Computed values

Task: estimate the r2SCAN+U result for Br6InPuTl2 (P2_1/c).
Answer: absolute local spin moment on Pu including SOC 4.64 μ_B and total spin mag. moment incl. SO coupling 4.85 μB per formula unit

Q: What does r2SCAN+rVV10 give for Cr2H24I3N9 (P6_3/mmc)?
A: The maximum spin moment within an atomic sphere is 2.41 μ_B and the stabilization energy of the best altermagnetic state over the best competing magnetic state is 0.0 meV per magnetic atom.